formula & space group & system & method & calculated band gap E$_{g}$ [eV] \\
\hline
ordered CdSe$_{0.5}$S$_{0.5}$ & Pmn2$_{1}$ & (100) surface, film 8.6 angstroms in thickness & RPBE & 1.63 \\